LiMn8Ge3 (space group I-4m2) / r2SCAN / atomic volume 13.8 A^3/atom
Li2BeF4 (space group I-42m) / r2SCANh / magnetic moment per atom 0.00 μB per atom